| formula | space group | functional | shear modulus [GPa] | Young's modulus of elasticity [GPa] | Poisson's ratio | density ρ [g cm⁻³] | bulk modulus −V(∂P/∂V) [GPa] | AU |
|---|---|---|---|---|---|---|---|---|
| orthorhombic Co2RhS4 | Imma, no. 74 | r²SCAN | 57.4 | 146 | 0.27 | 5.16 | 106 | 0.02 |
| orthorhombic LiFePtO4 | Imma, no. 74 | r2SCAN+U | 57.4 | 149 | 0.29 | 6.92 | 120 | 0.27 |
| triclinic LaAl2B28 | P1, no. 1 | r²SCAN | 205 | 456 | 0.11 | 3.25 | 194 | 0.06 |
| hexagonal KSrBe2(BO3)2F | P63/m, no. 176 | r²SCAN | 46.3 | 121 | 0.31 | 3.14 | 98.8 | 1.3 |